ωB97M-V//ωB97X-D3(BJ) predicts that the gas-phase dissociative ionization e⁻ + SnH3(NH2) → SnH2(NH2)⁺ + H + 2 e⁻ (remark: not checked against measurements) has a thermochemical threshold energy at 0 K of 9.99 eV.
CCSD(T)//ωB97X-D3(BJ) predicts that the gas-phase dissociative electron attachment e⁻ + CH2C≡CH → C2H + CH2⁻ (parent molecule: propargyl radical) (remark: not checked against measurements) has a thermochemical threshold energy at 0 K of 5.56 eV.
CCSD(T)//ωB97X-D3(BJ) gives the gas-phase dissociative ionization e⁻ + ScH → Sc⁺ + H + 2 e⁻ (remark: not checked against measurements; a ground state's spin is unsure) a thermochemical threshold energy at 0 K of 8.82 eV.
PBE0-D3(BJ)//ωB97X-D3(BJ) predicts that Br⁻ formation from gaseous NbOBr3 by electron-induced ion-pair dissociation, leaving NbOBr2⁺ (remark: not checked against measurements) has a thermochemical threshold energy at 0 K of 9.00 eV.
CCSD(T)//ωB97X-D3(BJ) gives dissociative electron ionisation of an isolated AuCl(N2) molecule giving neutral Au(N2), Cl⁺ and 2 outgoing electrons (remark: not checked against measurements; a ligand is only loosely held, with no true bond) a thermochemical threshold energy at 0 K of 16.94 eV.
ωB97M-V//ωB97X-D3(BJ) gives the gas-phase ion-pair formation e⁻ + RuCp(CO) → RuCp⁻ + CO⁺ + e⁻ (remark: not checked against measurements; a ground state's spin is unsure) a thermochemical threshold energy at 0 K of 15.88 eV.
CCSD(T)//ωB97X-D3(BJ) gives the gas-phase dissociative electron attachment e⁻ + Nb(NtBu)H → Nb(NtBu)⁻ + H (remark: not checked against measurements; some of this molecule's thresholds have a large triples correction; spin-contaminated) a thermochemical threshold energy at 0 K of 1.79 eV.
ωB97M-V//ωB97X-D3(BJ) predicts that the gas-phase ion-pair formation e⁻ + NbMe5 → NbMe4⁺ + CH3⁻ + e⁻ (remark: not checked against measurements) has a thermochemical threshold energy at 0 K of 8.02 eV.
ωB97M-V//ωB97X-D3(BJ) predicts that the gas-phase dissociative ionization e⁻ + Se(SiMe3) → Se + SiMe3⁺ + 2 e⁻ (remark: not checked against measurements) has a thermochemical threshold energy at 0 K of 9.56 eV.
r2SCAN-D4//ωB97X-D3(BJ) predicts that the gas-phase dissociative ionization e⁻ + CoMe(CO)4 → Co(CO)4 + CH3⁺ + 2 e⁻ (remark: not checked against measurements; the double hybrid and the other functionals disagree) has a thermochemical threshold energy at 0 K of 11.81 eV.
PBE0-D3(BJ)//ωB97X-D3(BJ) gives the gas-phase dissociative electron attachment e⁻ + SiOBr → SiBr⁻ + O (remark: not checked against measurements) a thermochemical threshold energy at 0 K of 4.07 eV.
B2GP-PLYP-D3(BJ)//ωB97X-D3(BJ) predicts that the gas-phase electron-impact dissociative ionization e + AlH2(NCO) → AlH(NCO)⁺ + H + 2e (remark: not checked against measurements) has a thermochemical threshold energy at 0 K of 10.77 eV.
r2SCAN-D4//ωB97X-D3(BJ) predicts that the gas-phase DEA reaction e⁻ + SeCl → Se + Cl⁻ (remark: not checked against measurements) has a thermochemical threshold energy at 0 K of -0.72 eV.
CCSD(T)//ωB97X-D3(BJ) predicts that I⁻ formation from gaseous AsHI by electron-induced ion-pair dissociation, leaving AsH⁺ (remark: not checked against measurements) has a thermochemical threshold energy at 0 K of 8.55 eV.
PBE0-D3(BJ)//ωB97X-D3(BJ) gives the gas-phase dissociative ionization e⁻ + HfF(NMe2)3 → Hf(NMe2)3⁺ + F + 2 e⁻ (remark: not checked against measurements) a thermochemical threshold energy at 0 K of 12.15 eV.
r2SCAN-D4//ωB97X-D3(BJ) gives O⁻ formation from gaseous InO(OH) by electron-induced ion-pair dissociation, leaving In(OH)⁺ (remark: not checked against measurements) a thermochemical threshold energy at 0 K of 10.00 eV.
PBE0-D3(BJ)//ωB97X-D3(BJ) gives the gas-phase ion-pair formation e⁻ + Rh(EtCp)(CO)2 → Rh(CO)2⁺ + EtCp⁻ + e⁻ (remark: not checked against measurements; a ground state's spin is unsure) a thermochemical threshold energy at 0 K of 9.92 eV.
r2SCAN-D4//ωB97X-D3(BJ) predicts that the gas-phase dissociative ionization e⁻ + NiH(dmap) → Ni(dmap) + H⁺ + 2 e⁻ (dmap: 1-dimethylamino-2-propoxo) (remark: not checked against measurements) has a thermochemical threshold energy at 0 K of 16.61 eV.
r2SCAN-D4//ωB97X-D3(BJ) gives the gas-phase dissociative electron attachment e⁻ + AlMe2(OtBu) → AlMe2 + OtBu⁻ (remark: not checked against measurements) a thermochemical threshold energy at 0 K of 3.10 eV.
CCSD(T)//ωB97X-D3(BJ) gives the gas-phase ion-pair formation e⁻ + CH3CHF → CH3CH⁺ (rearranged) + F⁻ + e⁻ (parent molecule: 1-fluoroethyl radical) (remark: not checked against measurements) a thermochemical threshold energy at 0 K of 9.20 eV.
r2SCAN-D4//ωB97X-D3(BJ) gives the gas-phase ion-pair formation e⁻ + Ti(OiPr)2 → Ti(OiPr)⁺ + OiPr⁻ + e⁻ (remark: not checked against measurements) a thermochemical threshold energy at 0 K of 9.12 eV.
PBE0-D3(BJ)//ωB97X-D3(BJ) predicts that dissociative electron attachment to gas-phase CH2=CF forming C2HF⁻ + H (parent molecule: 1-fluorovinyl radical) (remark: not checked against measurements) has a thermochemical threshold energy at 0 K of 2.50 eV.
B2GP-PLYP-D3(BJ)//ωB97X-D3(BJ) predicts that the gas-phase dissociative electron attachment e⁻ + guan → (CH3)2NCNCH(CH3)2 + NiPr⁻ (parent molecule: the neutral radical of the N,N'-diisopropyl-2-dimethylamidoguanidinato ligand) (remark: not checked against measurements) has a thermochemical threshold energy at 0 K of 2.88 eV.
ωB97M-V//ωB97X-D3(BJ) predicts that the gas-phase dissociative electron attachment e⁻ + TeH(OEt) → TeH⁻ + OEt (remark: not checked against measurements; a structure keeps a stray imaginary mode) has a thermochemical threshold energy at 0 K of -0.05 eV.
PBE0-D3(BJ)//ωB97X-D3(BJ) gives the gas-phase ion-pair formation e⁻ + AlMe2(CH2SiMe3) → AlMe(CH2SiMe3)⁺ (rearranged) + CH3⁻ + e⁻ (remark: not checked against measurements) a thermochemical threshold energy at 0 K of 9.12 eV.
CCSD(T)//ωB97X-D3(BJ) gives the reaction BrF3(g) + e⁻ → BrF2(g) + F⁻(g) (remark: not checked against measurements) a thermochemical threshold energy at 0 K of -0.95 eV.
PBE0-D3(BJ)//ωB97X-D3(BJ) gives the gas-phase dissociative ionization e⁻ + In(vinyl)2 → In(vinyl)⁺ + C2H3 + 2 e⁻ (remark: not checked against measurements) a thermochemical threshold energy at 0 K of 8.78 eV.
CCSD(T)//ωB97X-D3(BJ) gives the gas-phase dissociative ionization e⁻ + AlH2(NHtBu) → AlH(NHtBu)⁺ + H + 2 e⁻ (remark: not checked against measurements) a thermochemical threshold energy at 0 K of 9.87 eV.
B2GP-PLYP-D3(BJ)//ωB97X-D3(BJ) predicts that the gas-phase dissociative electron attachment e⁻ + HfCl3(Me-amd) → HfCl2(Me-amd)⁻ + Cl (Me-amd: N,N'-dimethylacetamidinato) (remark: not checked against measurements) has a thermochemical threshold energy at 0 K of 4.67 eV.
PBE0-D3(BJ)//ωB97X-D3(BJ) predicts that the gas-phase ion-pair formation e⁻ + i-Si4H10 → SiH(SiH3)2⁻ + SiH3⁺ + e⁻ (remark: not checked against measurements) has a thermochemical threshold energy at 0 K of 9.21 eV.
CCSD(T)//ωB97X-D3(BJ) gives the gas-phase dissociative electron attachment e⁻ + mmp → CH3OCH2C(O)CH3⁻ + CH3 (parent molecule: 1-methoxy-2-methyl-2-propoxyl radical) (remark: not checked against measurements) a thermochemical threshold energy at 0 K of 0.85 eV.
r2SCAN-D4//ωB97X-D3(BJ) predicts that the gas-phase dissociative electron attachment e⁻ + Al(SiMe3)Cl2 → Al(SiMe3)Cl + Cl⁻ (remark: not checked against measurements) has a thermochemical threshold energy at 0 K of 1.37 eV.